Computed values

crystal & symmetry & theory & cesium mean force constant ⟨F⟩ calculated with PBEsol [N/m] \\
\hline
CsErZnTe₃ & Cmcm & PBEsol, harmonic & 22 \\